Computed values

## m-ZrO2, nitrogen–calcium defect pair (N_O–Ca_Zr), charge +2, spin 1/2, on the O site with 3 Zr at a mean 2.09 Å, about C1 symmetry, nucleus: Zr with 7 O at 2.04 to 2.32 Å, 3.12 Å from the atom with the most spin
PBEsol on HSE06 geometries results
remark: the isotropic part lacks core polarization
axial hyperfine parameter b of ⁹¹Zr (defined by A∥ = a + 2b): -2.71 MHz